Simulation summary

Al adatom overlayer on W(110), 1.14 nm² of surface per periodic cell by rev-vdW-DF2 → eΦ at an adsorbate coverage of 12.3 per nm² 4.48 eV, average Bader charge per adsorbate at a coverage of 12.3 nm⁻² 0.38 e, eΦ at an adsorbate coverage of 14.1 per nm² 4.62 eV, average Bader charge per adsorbate at a coverage of 14.1 nm⁻² 0.32 e
HCl* → Cl* + H* on Cl-precovered Ir(111) (6.8 Cl atoms/nm²), 1.03 nm² of surface per periodic cell by harmonic transition-state theory on r2SCAN+rVV10//rev-vdW-DF2 (remark: the same calculation in rev-vdW-DF2 missed its lab check on clean surfaces' barriers; an adsorbed state may be short-lived) → log10(k1/s⁻¹), forward step, T = 200 °C 12.5, log10(k1/s⁻¹), forward step, T = 300 °C 12.4, log10(k1/s⁻¹), forward step, T = 400 °C 12.4
InGaZnO4 quenched into the amorphous state at 270 K ps⁻¹, O atom (neighbours Ga at 1.90 Å (which has 3 O), Zn at 1.98 Å (4 O), Zn at 2.02 Å (4 O), In at 2.15 Å (5 O); 2.28 Å from the defect) at an O vacancy (charge +1; the missing O was bonded to 1 In and 2 Ga; nearest metals Ga at 1.5 Å, Ga at 1.7 Å, In at 2.4 Å, In at 3.4 Å and In at 3.7 Å) by DFT (r2SCAN) (remark: not checked against measurements; a learned potential made the glass; this form is never the stable one in HSE06) → contact hyperfine parameter for O-17 -53.0 MHz, ¹⁷O hyperfine tensor eigenvalue closest to zero -39.3 MHz, ¹⁷O hyperfine tensor eigenvalue of second-largest magnitude -39.5 MHz, principal ¹⁷O hyperfine coupling constant of largest magnitude -80.2 MHz
α-quartz SiO2, Cu_i–N_O, charge +2, C1 symmetry, local vibrational mode: the only one, in a phonon gap by HSE06 at r2SCAN's lattice (remark: its lab check passed, but had no case like this) → ω_harm 957 cm^-1
Me-amd-covered Ru(0001), 1.59 nm² cell, Me-amd: N,N'-dimethylacetamidinate by RPBE//rev-vdW-DF2 (remark: not checked against measurements; a forced packing, past saturation) → integral formation energy per adsorbate at 4.4 nm⁻² coverage, vs. CH4(g), NH3(g) and H2(g) 6.56 eV
a free-standing (010) film of 6 cation layers cut from polar orthorhombic (Pca21) Hf0.5Zr0.5O2, polar axis c, Hf and Zr in alternate planes, with 1 × (O added as a peroxide) on each face per 27 Å² cell by HSE06 on r2SCAN+rVV10 geometries (remark: not checked against measurements; the k-mesh can miss a band edge) → ionisation energy on the higher-vacuum-level side 8.17 eV, ionization energy of the surface with the lower vacuum level 8.06 eV, electron affinity of the surface with the higher vacuum level 2.89 eV, lower-vacuum-level-side electron affinity 2.78 eV, computed band-gap energy (counting any surface states) 5.3 eV
reaction Rh(acac)(cod)* → Rh(acac)* + cod* on Rh(211), acac: acetylacetonate, cod: 1,5-cyclooctadiene by RPBE//rev-vdW-DF2 (remark: this method puts whole depositions too far uphill) → surface reaction energy ΔE, each adsorbate in its own cell -1.19 eV
a 5-atom Pt cluster on Si(111), with one CH3 on each top Si atom, lowest form found, unreacted with the surface by DFT (PBEsol) (remark: the same calculation in r2SCAN+rVV10 missed its lab check; a larger cell may hold a lower, longer shape; rests on an intact structure that is metastable against reacting with the surface; a cluster changed between flat and heaped in this method; the flat form may be barely stable, or a saddle) → energy per metal atom referenced to the bulk phase of the metal 2.62 eV
SnO2:Ta (P42/mnm, 3.12% of Sn sites, [Ta] = 8.6×10²⁰ cm⁻³), neutral dopants arranged periodically, fixed undoped r2SCAN cell, without spin-orbit interaction by DFT (r2SCAN) (remark: the same calculation in HSE06 missed its lab check) → optical effective mass of electrons m*_opt 0.389 m₀, Drude plasma frequency 1.75 eV
amorphous Al2O3 surface bearing 7.2 OH groups per nm², reaction SiMe(NMe2)3 → SiMe(NMe2)2* + NMe2* (SiMe(NMe2)3 = tris(dimethylamino)(methyl)silane), cell footprint 1.11 nm² by rev-vdW-DF2//r2SCAN+rVV10 (remark: not checked against measurements; one patch of a glass that a learned potential made; other bonds change too; the slab has a lower form) → reaction energy from the separated reactants to the adsorbed products -1.08 eV
Gd/Ta co-substituted Pca2₁ Hf0.5Zr0.5O2 (Gd on 6.25% of cation sites, Ta on 6.25% of cation sites), zero stress, one Hf14Zr14Gd2Ta2O64 special quasirandom structure (SQS) by r2SCAN+rVV10 (remark: not checked against measurements) → bulk modulus K (VRH) 214 GPa, G_VRH 110 GPa
single gas-phase pair of neutral Se and Cs atoms, lowest-lying state found, classical elastic scattering, repulsive part of the interaction, vs. relative kinetic energy by scalar-relativistic CCSD(T) (remark: not checked against measurements) → momentum-transfer cross section at 100 eV 5.47 Å², momentum-transfer cross section at 300 eV 3.33 Å²
the reaction Ni(CH2CHCH2)(Cp)* → Ni(cyclo[CCHCHCHCH])(CH2CHCH2)* + H* on Al/Ni-terminated NiAl(110) precovered with 3.2 I per nm², 0.94 nm² cell by rev-vdW-DF2 (remark: this method missed its lab check on clean surfaces' barriers) → ETS − EIS, with the adsorbed reactant as initial state 0.91 eV, transition-state level on the energy profile, with the gas-phase reactant as zero 0.22 eV, coverage-induced shift of the transition-state energy from its clean-surface value, both relative to the gas phase 0.04 eV
the asymmetric 70.5° tilt grain boundary about [110], (0 0 1)/(-2 2 1) in CsCl-type RuAl by LAK + Landauer transport (remark: the same calculation in r2SCAN missed its lab check on pure metals' clean boundaries; without spin, though a magnetic state lies lower) → specific resistance 1.83 fΩ m², average electron reflection coefficient, incident from the (0 0 1) grain 69.3 %, average electron reflection coefficient, incident from the (-2 2 1) grain 71.7 %, G/A (Landauer) 0.3864 ×10¹⁵ S/m²
indium arsenide InAs [F-43m], Ge on As's site at the coherent twin boundary on (111), rotational twin, charge state -1 by DFT (r2SCAN) (remark: not checked against measurements) → dopant segregation energy at the site closest to the fault plane, taken from the side of the polar fault with the lower dopant energy, negative values meaning segregation is favored 0.021 eV, minimum segregation energy over sites near the planar fault, for the side of the polar fault on which the defect has the lower energy, negative if bound to the fault 0.008 eV
RuCp2 adsorbed on bare monoclinic HfO2(-111), adsorbed without dissociation, 0.76/nm² by ωB97M-V//r2SCAN+rVV10 (remark: not checked against measurements) → E_ads (negative for stable adsorption) -1.02 eV
Pt(CH3)2 on the Si-terminated PtSi(011) surface (axes b < a < c) by rev-vdW-DF2 (remark: a pose with a barely broken bond is lower; some starts fell apart, so it may be short-lived) → Bader net charge Q_ads -0.57 e, adsorption-induced work function shift Δφ for a surface area of 1.58 nm² per adsorbate -0.17 eV, harmonic ν_max of the adsorbate 3047 cm^-1
TaN [P-6m2], WC-type structure, in shear on (11-22) along [-1-123], other stresses relaxed by DFT (r2SCAN) (remark: this method missed its lab check) → ideal shear strength τ_max (first peak of true stress vs. strain) 74.7 GPa, theoretical shear strength normalised by the shear modulus 0.249
gallium arsenide GaAs [F-43m], interstitial Ni at the As core of the 30° Shockley partial, Burgers vector 1/6⟨112⟩, line along ⟨110⟩, glide plane (111), core structure: glide set, with its core atoms paired along the line, one defect per 16.0 Å of line by DFT (r2SCAN) (remark: this method missed its lab check in Si) → dislocation binding energy of the defect with charge 0, positive if attractive 0.65 eV
gas-phase reaction Al(CH3)3 + cyclo[CH2SiH2CH2SiH2] → Al(CH2SiH2CH2SiH2CH3)(CH3)2, second reactant: a molecular model of a carbosilane ring of two Si; surface modeled: a low-k organosilicate by transition-state theory with Eckart tunneling on CCSD(T)//ωB97X-D3(BJ) (remark: not checked against measurements) → decadic logarithm of the reaction rate constant in cm³ per molecule per second at 100 °C in the high-pressure limit -29.6, decadic logarithm of the reaction rate constant in cm³ per molecule per second at 200 °C in the high-pressure limit -26.5, decadic logarithm of the reaction rate constant in cm³ per molecule per second at 300 °C in the high-pressure limit -24.5, decadic logarithm of the reaction rate constant in cm³ per molecule per second at 400 °C in the high-pressure limit -23.0
(Al, F) co-doped rutile TiO2 with 1 Al replacing Ti and 1 F replacing O in 8 formula units, lowest-energy configuration found, (110) film under -2% biaxial strain, space group Cm by r2SCAN+rVV10 (remark: not checked against measurements) → effective coordination number (ECoN) of Ti 5.6, maximum displacement of titanium atoms from their ideal sites 0.27 Å, maximum displacement of oxygen atoms from their ideal sites 0.08 Å, maximum displacement of fluorine atoms from their ideal sites 0.08 Å
the reaction CHNH* → CNH* + H* on Si-terminated hexagonal MoSi2(10-11) by r2SCAN+rVV10//rev-vdW-DF2 (remark: the same calculation in rev-vdW-DF2 missed its lab check) → ETS − EIS, with the adsorbed reactant as initial state 1.47 eV
a shorted capacitor of polar (Pca21) ZrO2 (001) between V(110) electrodes, 8 cation planes thick, bcc V strained to fit the film, abrupt single-domain model, polarization counted from cubic fluorite, planes counted from the interface that the polarization points away from by r2SCAN+rVV10 (remark: not checked against measurements) → out-of-plane polar cation–anion displacement δz in cation plane 2 0.25 Å, out-of-plane polar cation–anion displacement δz in cation plane 3 0.26 Å, out-of-plane polar cation–anion displacement δz in cation plane 4 0.26 Å, out-of-plane polar cation–anion displacement δz in cation plane 5 0.26 Å, out-of-plane polar cation–anion displacement δz in cation plane 6 0.25 Å, out-of-plane polar cation–anion displacement δz in cation plane 7 0.24 Å
atomic O on the Ru/Si-terminated CsCl-type RuSi(110) surface, 4 O* per cell, areal density 5.5 nm⁻², weakest-binding O at its minimum-energy site, other O* staying adsorbed by rev-vdW-DF2 (remark: the layer reconstructs the surface, and other reconstructions may be lower) → O vib. freq. (fixed host, min. of 3 modes) 344 cm^-1, O vibrational frequency (second highest of three modes, frozen lattice) 417 cm^-1, frequency ν of the stiffest of the three localized O modes with the host held fixed 715 cm^-1